{"compound": "ordered TlCd0.5Zn0.5F3", "space_group": "P4/mmm", "method": "SevenNet-0 (machine-learned potential)", "isotropic shear modulus μ (Hill approximation) [GPa]": 22.17, "Young's modulus (Voigt–Reuss–Hill average) [GPa]": 59.06, "elastic constant C11 [GPa]": 96.97, "elastic constant C12 [GPa]": 40.34, "elastic constant C13 [GPa]": 39.00, "elastic constant C33 [GPa]": 96.25}